DFT results

With r2SCAN meta-GGA, we obtain for an In atom (with a share of the trapped electrons; neighbours O at 2.12, 2.14 and 2.18 Å; nearest metal In at 2.90 Å; 3.11 Å from the defect) at interstitial H (charge -1; as a hydroxyl; nearest metals Ga at 2.5 Å, Ga at 2.6 Å, Zn at 2.6 Å, In at 2.7 Å and Ga at 2.8 Å) in melt-quenched amorphous InGaZnO4 (quench rate 270 K/ps) (remark: a learned potential made the glass; it may ionize in a larger cell; metals trap two of the electrons, and in HSE06 such forms are almost never as stable as charge +1; includes a lasting rearrangement of the glass) a change in atomic-sphere s occupancy Δn_s (same atom, with the defect minus without) of 0.20.